When tetragonal P42/nmc ZrO2 with Y substituting 3.12% of the cation sites and H substituting 1.56% of the anion sites (unstressed, disorder represented by a single Zr31YO63H quasirandom cell) is calculated with GGA-PBEsol (remark: the same calculation in r2SCAN+rVV10 missed its lab check), the average clamped static dielectric constant is 50.4, the lowest principal clamped static permittivity ε^S is 19.9, the intermediate principal component of the static permittivity tensor (clamped) is 65.4 and the highest principal component of the static clamped-strain permittivity is 65.8. We ran ωB97X-D3(BJ) on the transition state of the gas-phase abstraction Rh(MeCp)(chd) + Br → Rh(cyclo[CH2CHCHCHCHCH])(MeCp) + HBr (doublet path; chd: 1,3-cyclohexadiene) and found that its imaginary frequency ν‡ (absolute value) is 805 cm^-1, its sum of Hirshfeld atomic charges Σq over the fragment from reactant 1 is 0.25 e and its net spin population on the first reactant fragment is 0.74. We ran ωB97M-V/SMD//B3LYP-D4 on the second intermediate in the aqueous cleavage of the Si-Ge bond of SiH2(GeH3)-GeH3 (a cluster model of SiGe) by F⁻ with NH4⁺ (3 further explicit waters, etchant at 1 mol/L, its parts already together, associative path; at this point: with the bond broken and a new group on the center) and found that its Si(central)–Ge(leaving) Wiberg index is 0.07, its intrinsic atomic orbital (IAO) charge on the Si center is 0.87 e, its IAO atomic charge on the departing Ge atom is -0.32 e and its Si-F WBO (newly formed bond) is 0.53. When one impact of a neutral 25 eV Ar atom on bare Ru(0001) (incident along the normal, aimed at a point 0.1 Å from the highest Ru atom, on a line that passes 0.10 Å from Ru at the top and 1.48 Å from Ru 2.0 Å below the top, slab at 0 K, depths below the host's highest atom, negative above it) is calculated with r2SCAN molecular dynamics (remark: one trajectory, not a mean), the potential energy change at 583.9 fs is 5.79 eV. We ran HSE06 hybrid DFT on Te_O in bixbyite In2O3 (lowest-energy configuration for each charge state) (remark: not checked against measurements) and found that its change in defect formation energy at -1.5% volumetric strain under hydrostatic deformation, charge state 0 is 428 meV, its change in defect formation energy at +1.5% volumetric strain under hydrostatic deformation, charge state 0 is -422 meV, its E_f(ε) − E_f(0) for charge state q = 0, biaxial strain ε = -2% in the (001) plane, most favorable orientation is 425 meV, its E_f(ε) − E_f(0) for charge state q = 0, biaxial strain ε = +2% in the (001) plane, most favorable orientation is -673 meV, its change in defect formation energy at -1% strain under uniaxial stress along [110] for charge state 0, most favorable orientation is 39 meV and its change in defect formation energy at +1% strain under uniaxial stress along [110] for charge state 0, most favorable orientation is -175 meV. When the hydrolytic cleavage of Si-O in Si(OH)3-OH facilitated by HF, in water (3 added explicit waters, c(etchant) = 1 mol/L, along the associative path) is calculated with ωB97M-V/SMD//B3LYP-D4 (remark: this method missed its lab check), the G(reactant complex) − G(separated reactants) at 25 °C is 19.8 kJ/mol, the ΔG_TS1 relative to the sum of the isolated reactants (Si–O bond making, T = 25 °C) is 63.5 kJ/mol, the G_rel of the 1st intermediate (adduct, T = 25 °C, referenced to separated reactants) is 62.6 kJ/mol, the Gibbs free energy of the second intermediate (adduct) relative to the separated reactants at 25 °C is 83.1 kJ/mol, the G(INT3, adduct) − G(separated reactants) at 25 °C is 62.3 kJ/mol and the G(product complex) − G(separated reactants) at 25 °C is 18.9 kJ/mol. We ran RPBE//r2SCAN+rVV10 on the ligand transfer F* + SiHCl(CH3)2 → H* + SiFCl(CH3)2, which hands H to a top Al atom (originally bonded to 6 F) on α-AlF3(01-12), six-coordinated site (lateral cell area of 1.92 nm²) (remark: r2SCAN+rVV10 missed its lab check on barriers; a higher saddle may lie on the way; a lower path may exist; the barrier may be largely the molecule's release from another site) and found that its E_a from the adsorbed state is 0.93 eV, its E_TS relative to the separated reactants is 0.88 eV, its reverse barrier from the adsorbed products is 0.82 eV and its overall activation barrier including product desorption (maximum energy increase from any state to a subsequent one) is 0.93 eV. When an O atom (bonded to 3 Ga; 3.54 Å from the defect) at an O vacancy holding two H (charge +2; as one H on metal and a hydroxyl; the missing O was bonded to 3 Ga; nearest metals Ga at 1.9 Å, Ga at 2.3 Å, Ga at 2.5 Å, Ga at 2.7 Å and Ga at 2.9 Å) in amorphous Ga2O3 is calculated with r2SCAN meta-GGA (remark: such values missed their lab check; a learned potential made the glass), the electric quadrupole coupling constant C_Q of the O-17 nucleus is 6.78 MHz and the EFG tensor asymmetry is 0.56. We ran LAK on r2SCAN geometries on an O atom (bonded to 2 In and 1 Zn; 3.37 Å from the defect) at an O vacancy with one H 4.6 Å away (charge -1; as H on metal; the missing O was bonded to 3 In and 1 Zn; the metals nearest to the vacant site are In at 1.7 Å, In at 2.3 Å, In at 2.5 Å, In at 2.5 Å and Zn at 3.5 Å) in a-InZnO (In:Zn = 1:1) (remark: such values missed their lab check; a learned potential made the glass; it may ionize in a larger cell; metals trap two of the electrons, and in HSE06 such forms are almost never as stable as charge +1) and found that its electric quadrupole coupling constant C_Q of the O-17 nucleus is 3.71 MHz. We ran rev-vdW-DF2 on the reaction SiH3N(CH3)2* → N(CH3)2* + SiH3* on Ni-terminated δ-Ni2Si(100) (axes b < a < c) precovered with 5.7 Cl per nm² (simulation cell of 1.05 nm² in the surface plane) (remark: this method missed its lab check on clean surfaces' barriers; the layer rearranges into a higher form than its reference, and a lower one may exist) and found that its transition-state level on the energy profile, with the gas-phase reactant as zero is -1.00 eV and its change in apparent activation energy relative to the clean surface, both measured from the gas phase is 0.36 eV. We ran r2SCAN meta-GGA on a free-standing 0.58 nm diameter [2-1-10] nanowire of trigonal Pt2Al3 (P-3m1) (longitudinal transport at 300 K, one 7-atom Al4Pt3 unit per period) (remark: not checked against measurements; magnetic here, unlike the bulk, perhaps spuriously; functionals differ widely on its moments; another spin state competes) and found that its conductance in the ballistic limit is 4.36 G₀, its Sharvin conductance per unit cross section G_Sh/A is 1.27 ×10¹⁵ S/m², its ballistic conductance per unit area relative to bulk is 2.63, its fraction of bulk conductivity at the same constant scattering time is 2.19 and its percentage of ballistic conductance carried by majority-spin electrons is 46 %. We ran HSE06 on r2SCAN geometries on a Ga atom (bonded to 5 O; 3.08 Å from the defect) at an O vacancy holding one H (charge +1; as H on metal; the missing O was bonded to 3 Ga; nearest metals Ga at 1.7 Å, Ga at 2.7 Å, Ga at 2.8 Å, Ga at 3.1 Å and Ga at 3.4 Å) in a-GaZnO (Ga:Zn = 5:1) (remark: such values missed their lab check; a learned potential made the glass) and found that its ⁷¹Ga quadrupolar coupling constant C_Q is 16.7 MHz.